{"formula": "Ba₅InSi₂", "sg": "I4/mcm, tetragonal", "xc": "r²SCAN", "average Bader volume of Ba [Å^3]": 35.5, "average Bader volume of In [Å^3]": 67.7, "average Bader volume of Si [Å^3]": 40.4}
{"formula": "LiAgTcCl₆", "sg": "P-31c, trigonal", "xc": "r²SCAN", "average Bader volume of Li [Å^3]": 3.6, "average Bader volume of Ag [Å^3]": 19.4, "average Bader volume of Tc [Å^3]": 12.5, "average Bader volume of Cl [Å^3]": 27.6}
{"formula": "GaZr₂(PO₄)₃", "sg": "R-3c, rhombohedral", "xc": "r²SCAN", "average Bader volume of Ga [Å^3]": 25.6, "average Bader volume of Zr [Å^3]": 10.0, "average Bader volume of P [Å^3]": 2.8, "average Bader volume of O [Å^3]": 17.0}
{"formula": "C₁₃H₁₃NO₆", "sg": "P-1, triclinic", "xc": "r2SCAN+rVV10", "average Bader volume of C [Å^3]": 9.0, "average Bader volume of H [Å^3]": 5.9, "average Bader volume of O [Å^3]": 16.1, "average Bader volume of N [Å^3]": 7.1}
{"formula": "Mn₂F₇", "sg": "P-1, triclinic", "xc": "r2SCAN+U+rVV10", "average Bader volume of Mn [Å^3]": 7.2, "average Bader volume of F [Å^3]": 14.3}
{"formula": "Sr₂LaYSe₄", "sg": "P2/m, monoclinic", "xc": "r2SCAN+rVV10", "average Bader volume of Sr [Å^3]": 19.2, "average Bader volume of La [Å^3]": 23.2, "average Bader volume of Y [Å^3]": 16.8, "average Bader volume of Se [Å^3]": 35.9}
{"formula": "Hf₄Mn₃Rh", "sg": "P2/m, monoclinic", "xc": "r²SCAN", "average Bader volume of Hf [Å^3]": 16.1, "average Bader volume of Mn [Å^3]": 17.8, "average Bader volume of Rh [Å^3]": 22.7}
{"formula": "SrIrO3", "sg": "C2/c", "xc": "r²SCAN", "average Bader volume of Sr [Å^3]": 16.8, "average Bader volume of Ir [Å^3]": 12.0, "average Bader volume of O [Å^3]": 12.9}
{"formula": "Pt₂RhIn", "sg": "I4/mmm, tetragonal", "xc": "r²SCAN", "average Bader volume of Pt [Å^3]": 17.8, "average Bader volume of Rh [Å^3]": 15.2, "average Bader volume of In [Å^3]": 13.2}
{"formula": "Ge(NH₂)₂F₂", "sg": "C2/m, monoclinic", "xc": "r2SCAN+rVV10", "average Bader volume of Ge [Å^3]": 6.5, "average Bader volume of N [Å^3]": 13.3, "average Bader volume of H [Å^3]": 2.8, "average Bader volume of F [Å^3]": 13.8}
{"formula": "Pd₆Cu₂Sn", "sg": "C2/m, monoclinic", "xc": "r²SCAN", "average Bader volume of Pd [Å^3]": 15.7, "average Bader volume of Cu [Å^3]": 11.5, "average Bader volume of Sn [Å^3]": 15.2}
{"formula": "Ni₂RhZn₂", "sg": "C2/m, monoclinic", "xc": "r²SCAN", "average Bader volume of Ni [Å^3]": 11.5, "average Bader volume of Rh [Å^3]": 15.8, "average Bader volume of Zn [Å^3]": 11.0}
{"formula": "CsBiCuF₆", "sg": "P1, triclinic", "xc": "r2SCAN+U", "average Bader volume of Cs [Å^3]": 36.8, "average Bader volume of Bi [Å^3]": 19.8, "average Bader volume of Cu [Å^3]": 9.6, "average Bader volume of F [Å^3]": 16.2}
{"formula": "Sr₃Pd₂P₃", "sg": "Cmcm, orthorhombic", "xc": "r²SCAN", "average Bader volume of Sr [Å^3]": 18.8, "average Bader volume of Pd [Å^3]": 23.3, "average Bader volume of P [Å^3]": 26.3}
{"formula": "Sm2O2(CN2)", "sg": "P-3m1", "xc": "r²SCAN", "average Bader volume of Sm [Å^3]": 16.0, "average Bader volume of C [Å^3]": 7.9, "average Bader volume of O [Å^3]": 14.1, "average Bader volume of N [Å^3]": 18.5}
{"formula": "Mn2FeF6", "sg": "P42/mnm", "xc": "r2SCAN+U", "average Bader volume of Mn [Å^3]": 10.1, "average Bader volume of Fe [Å^3]": 9.9, "average Bader volume of F [Å^3]": 14.3}
{"formula": "Ba₂La₃Se₆", "sg": "C2/m, monoclinic", "xc": "r2SCAN+rVV10", "average Bader volume of Ba [Å^3]": 28.7, "average Bader volume of La [Å^3]": 22.8, "average Bader volume of Se [Å^3]": 40.6}
{"formula": "Y3Ag4AlS8", "sg": "C2/m", "xc": "r2SCAN+rVV10", "average Bader volume of Ag [Å^3]": 19.2, "average Bader volume of Y [Å^3]": 14.2, "average Bader volume of Al [Å^3]": 5.6, "average Bader volume of S [Å^3]": 25.5}
{"formula": "Hf5TiC5", "sg": "C2/m", "xc": "r²SCAN", "average Bader volume of Hf [Å^3]": 13.3, "average Bader volume of Ti [Å^3]": 8.6, "average Bader volume of C [Å^3]": 14.0}
{"formula": "double perovskite Ba₂LuRuO₆", "xc": "r²SCAN", "average Bader volume of Ba [Å^3]": 22.0, "average Bader volume of Lu [Å^3]": 11.2, "average Bader volume of Ru [Å^3]": 9.6, "average Bader volume of O [Å^3]": 12.9}
{"formula": "Na₂Ba₃Cr₄F₂₀", "sg": "P2₁/c, monoclinic", "xc": "r2SCAN+U", "average Bader volume of Na [Å^3]": 8.4, "average Bader volume of Ba [Å^3]": 23.5, "average Bader volume of Cr [Å^3]": 7.4, "average Bader volume of F [Å^3]": 14.2}
{"formula": "Y₃Rh₂Au", "sg": "P4/mmm, tetragonal", "xc": "r²SCAN", "average Bader volume of Y [Å^3]": 14.9, "average Bader volume of Rh [Å^3]": 26.3, "average Bader volume of Au [Å^3]": 28.7}
{"formula": "HoNiIn", "sg": "P-62m, hexagonal", "xc": "r²SCAN", "average Bader volume of Ho [Å^3]": 16.7, "average Bader volume of Ni [Å^3]": 19.3, "average Bader volume of In [Å^3]": 22.8}
{"formula": "ScMg2In", "sg": "Amm2", "xc": "r²SCAN", "average Bader volume of Sc [Å^3]": 15.5, "average Bader volume of Mg [Å^3]": 12.3, "average Bader volume of In [Å^3]": 42.3}
{"formula": "KBiMgSe₃", "sg": "P2₁/m, monoclinic", "xc": "r2SCAN+rVV10", "average Bader volume of K [Å^3]": 22.1, "average Bader volume of Bi [Å^3]": 24.4, "average Bader volume of Mg [Å^3]": 6.5, "average Bader volume of Se [Å^3]": 40.9}
{"formula": "AlNbO₄", "sg": "C2/m, monoclinic", "xc": "r²SCAN", "average Bader volume of Al [Å^3]": 3.2, "average Bader volume of Nb [Å^3]": 9.5, "average Bader volume of O [Å^3]": 14.3}
{"formula": "Ag₈SiTe₆", "sg": "Pmn2₁, orthorhombic", "xc": "r2SCAN+rVV10", "average Bader volume of Ag [Å^3]": 21.5, "average Bader volume of Si [Å^3]": 14.6, "average Bader volume of Te [Å^3]": 32.9}
{"formula": "ScPd₂Ga₂Sn", "sg": "P-3m1, trigonal", "xc": "r²SCAN", "average Bader volume of Sc [Å^3]": 10.8, "average Bader volume of Pd [Å^3]": 20.5, "average Bader volume of Ga [Å^3]": 15.8, "average Bader volume of Sn [Å^3]": 21.6}
{"formula": "Sc₆AuGa₃", "sg": "P2₁/m, monoclinic", "xc": "r²SCAN", "average Bader volume of Sc [Å^3]": 13.0, "average Bader volume of Au [Å^3]": 35.4, "average Bader volume of Ga [Å^3]": 29.8}
{"formula": "Au₅Sb₄", "sg": "I4/m, tetragonal", "xc": "r2SCAN+rVV10", "average Bader volume of Au [Å^3]": 26.1, "average Bader volume of Sb [Å^3]": 21.8}
{"formula": "ZrTiCo", "sg": "P2₁/m, monoclinic", "xc": "r²SCAN", "average Bader volume of Zr [Å^3]": 17.5, "average Bader volume of Ti [Å^3]": 14.2, "average Bader volume of Co [Å^3]": 19.5}
{"formula": "LaZn3Ga3", "sg": "P21/m", "xc": "r²SCAN", "average Bader volume of La [Å^3]": 23.1, "average Bader volume of Zn [Å^3]": 16.2, "average Bader volume of Ga [Å^3]": 19.8}